First-principles data

crystal  case  theory  Sn-Ge distance at the transition state (a bond that the reaction forms) [Å]  H-Ge distance at the transition state (a bond that the reaction forms) [Å]  Sn-H distance at the transition state (a bond that the reaction breaks) [Å]  lower bound on the transition state's imaginary frequency [cm-1]
clean Ge(111)-2×2 adatom surface  reaction SnH4(g) → SnH3* + H* (dissociative adsorption; SnH3 goes to the Ge rest atom and H to the Ge adatom) at an adatom and the nearest rest atom (bare Ge and bare Ge), 1.66 nm² supercell  r2SCAN+rVV10  3.12  2.01  1.88  118